Simulation summary

Calculations on ScInN2 (space group P4/mmm) with LAK (remark: doubtful) yield a directionally averaged hole effective mass (harmonic mean) of 0.557 m_e.
With PET-MAD-S 1.6 (machine-learned potential), we obtain for Ga₅AlAs₆ (space group R3) an arithmetic mean of the Voigt and Reuss shear moduli of 40.15 GPa, a modulus of elasticity (Hill average) of 100.0 GPa, a stiffness matrix element C11 of 124.6 GPa, a stiffness matrix element C12 of 43.14 GPa, a stiffness matrix element C13 of 27.56 GPa and a stiffness matrix element C33 of 144.9 GPa.
Calculations on ZrSi₅N₈ (space group I-4) with GFN1-xTB (tight binding) (remark: doubtful: the cell is unstable against strain in DFT) yield a stiffness matrix element C44 of 74.84 GPa, a Poisson's ratio νH in the Hill approximation of 0.361, a longitudinal acoustic velocity (polycrystalline average) of 8.598 km/s, a S-wave velocity of the polycrystalline material of 4.005 km/s and a Debye temperature (elastic) of 603.4 K.
Calculations on Li2CdSiSe4 (space group I-4) with GGA-PBEsol yield a calculated smallest valence-to-conduction band gap at the same k-point of 2.450 eV.